DFT results

crystal & symmetry & case & theory & result \\
\hline
ordered Cd$_{0.4}$Zn$_{0.6}$S$_{0.6}$Se$_{0.4}$ & No. 44 & - & DFT-HSE06 & calculated smallest direct gap 2.134 eV \\
θ-Al$_2$Cu & No. 140 & - & SG4 & average DOS within approximately ±0.4 eV of the Fermi level 0.340 states/eV per atom \\
SrRu$_2$GeP & No. 107 & strontium-site calcium (CaSr), x_Ca = 20% & DFT (LDA) & average DOS within approximately ±0.4 eV of the Fermi level 0.459 states/eV per atom \\
(010)-oriented AgInTiS$_3$ surface & No. 63 & film 22.7 angstroms in thickness & mBEEF & ionization energy 4.50 eV \\